DFT results

When MoPdSi (F-43m) is calculated with GGA-PBE, the electronic density of states near the Fermi level (within about 0.2 eV) is 0.748 states/eV per atom, the ⟨v_F⟩ is 1.934 10⁵ m/s, the spin polarisation of the electronic states near the Fermi level is 52.20 %, the c11 is 148.2 GPa, the c12 is 159.9 GPa and the c44 is 16.05 GPa.
When Ga5InN6 (R3) is calculated with GGA-PBE, the orientationally averaged effective hole mass (harmonic average) is 0.387 m_e.
We ran GGA-PBEsol on Ta3Ru2 (P4/mmm) (-0.5% biaxial strain in the (100) plane) and found that its atomic volume is 15.9 A^3/atom.
We ran GGA-PBE on Ge11C (P3m1) and found that its ΔE_f is 0.25 eV per atom.
When Sr3SiS (P3m1) is calculated with WC, the computed band gap E_g is 0.56 eV.
When PtNi3GeSi3 (Pm) (-1.2% biaxial strain in the (001) plane) is calculated with MACE-MPA-0 (machine-learned potential), the E_strained − E_unstrained is 2.750 meV/atom and the avg. in-plane stress (+ = tension) is -2.795 GPa.
When CsAgMgSe2 (P-4m2) is calculated with GGA-PBEsol, the ΔE_f is -0.40 eV per atom.
We ran r²SCAN on Co3Zn2O8 (P6_3mc) and found that its unit-cell edge length a is 5.646 Å, its c-axis lattice parameter is 9.232 Å, its calculated density is 5.676 g/cm^3, its nearest-neighbor distance averaged over all atoms is 1.872 Å, its minimum first-shell coordination distance d_min of Co is 1.817 Å and its first-shell Co bond distance (max.) is 1.927 Å.
We ran rigid-ion Morse (force field) on cubic SrZrO3 (Pm-3m) (at 4.5 GPa) and found that its polycrystalline longitudinal elastic wave velocity v_l is 8.054 km s⁻¹, its speed of sound (shear waves, polycrystal) is 4.466 km s⁻¹ and its θ_D^el is 613.8 K.
When B2NAs (P3m1) is calculated with GGA-PBEsol, the atomic volume is 9.7 A^3/atom.
We ran MACE-MPA-0 (machine-learned potential) on Au3Ag2Cu2Sn2 (P3m1) (remark: without LO-TO splitting) and found that its highest-frequency Γ mode without LO–TO splitting is 143 cm^-1.
When Li2Pd3SSe8 (R-3m) is calculated with GGA-PBE, the electronic density of states near the Fermi level (within about 0.4 eV) is 0.457 states/eV per atom.